DFT results

When CrMoC₂ (P6₃/mmc) ((0001)-plane biaxial strain: -3%) is calculated with WC (remark: doubtful: the average over energy may be far from the value at the Fermi level itself, and can even change the other way), the density of states within about 0.2 eV of the Fermi energy is 0.304 states/eV per atom.
We ran LDA on Cr₂Mo₂CN₃ (P3m1) and found that its theoretical electronic band gap is 0.00 eV.
We ran PBEsol+D3(BJ) on Hg₃Sr₃As₂P (P6̄) (at the lattice parameters of Ca₃Hg₃As₂P) and found that its density of states within about 0.2 eV of the Fermi energy is 0.374 states/eV per atom.
We ran LDA on TiSrO₂Se (Pmm2) (remark: doubtful) and found that its cell length a is 3.804 Å and its lattice parameter c is 4.562 Å.
We ran WC on InCu (Pm3̄m) and found that its density of states within about 0.2 eV of the Fermi energy is 0.402 states/eV per atom.
When monoclinic Ga₂O₃ (+4.5% strain along the [100] axis, no transverse cell relaxation) is calculated with GGA-PBEsol, the strain energy is 13.33 meV atom⁻¹ and the uniaxial stress (tension positive) is 8.985 GPa.
We ran rVV10 on GeS (P63/mmc) and found that its density of states within about 0.2 eV of the Fermi energy is 0.081 states/eV per atom and its energy relative to the rock-salt phase is 84.11 meV atom⁻¹.
When SrHfNi4Si4 (C2/m) (-1.5% biaxial strain in the (010) plane) is calculated with GGA-PBEsol, the maximum distance from Hf to its first-shell neighbors is 3.103 Å and the perpendicular strain ε⊥ along the (010) normal is 1.281 %.
When CuMnB₈ (C2/m) (at a pressure of 6 GPa) is calculated with GGA-PBEsol, the mean atomic volume is 7.5 Å^3/atom.
We ran PET-MAD-S 1.6+D3(BJ) (machine-learned potential) on PtSn₂Se₆ (P3̄m1) (uniaxially strained by -1.2% along [112̄0]) and found that its mean atomic volume is 24.2 Å^3/atom.
We ran GGA-PBEsol on TiVGe2 (Pmmm) (at 4.5 GPa) and found that its mean atomic volume is 14.3 Å^3/atom.
When Al₂YN₃ (Cmc2₁) is calculated with GGA-PBEsol, the conduction-band effective mass is 0.59 m0.
We ran PET-OMat-S (machine-learned potential) on MoBaP₂O₈ (P3̄m1) (remark: without LO-TO splitting) and found that its top zone-centre optical mode is 1134 cm-1.
We ran MACE-MPA-0 (machine-learned potential) on In₃NSb₂ (I4̄m2) and found that its enthalpy of formation is 0.15 eV/atom.
We ran GGA-PBEsol on In₃PAs₂ (Imm2) and found that its enthalpy of formation is -0.20 eV/atom.
When Ni₃Pd₃CoMn (P4̄m2) ((100)-plane biaxial strain: +1.5%) is calculated with PET-OMat-S (machine-learned potential), the mean atomic volume is 13.1 Å^3/atom.